PBEsol ΔSCF on r2SCAN+rVV10 geometries predicts that a surface Zr atom (bonded to 6 O, and to N of the adsorbate; 1.5 Å below the adsorbate-free surface's top heavy atom) beside the adsorbed product of the step O-Hf(NEtMe)3* + H2O → O-Hf(NEtMe)2(OH)* + HNEtMe (earlier: Hf(NEtMe)4 binds at O-H and loses NEtMe as HNEtMe) on hydroxylated monoclinic ZrO2(-111), with 4.5 bridging OH per nm² (coverage 0.75 per nm²) (remark: its lab check passed, but had no case like this; the product may have lower forms; less sure for a transition metal in a compound) has a Zr 3d5/2 core-level shift with respect to the substrate line of -0.07 eV.